At the SCAN level, SnSi5C6 (Pm) shows a theoretical band-gap energy of 1.2 eV.